Computed values

At the r2SCAN level, NbMnNi14 (P4/mmm) shows a Nb magnetic moment of -0.20 μB and a Mn magnetic moment of 3.65 μB.
According to r2SCAN, TaCoNiIr (Pmmm) has a Ta magnetic moment of -0.17 μB, a Co magnetic moment of 1.03 μB, a Ni magnetic moment of 0.16 μB and an Ir magnetic moment of 0.09 μB.